Formula; Symmetry; Functional; Bulk modulus [GPa]
CaTi(BO3)2; R-3; r²SCAN; 132
YZnAsO; P4/nmm; r²SCAN; 83
O6 Si2 Zr1; C2/c; r²SCAN; 87
intermetallic Sc4Pt3Ga; Im-3m; r²SCAN; 134